DFT results

According to MACE-MPA-0 (machine-learned potential), Hg5Se4Te (I-4m2) (-1% uniaxial strain along [001]) has a mean atomic volume of 32 A^3/atom.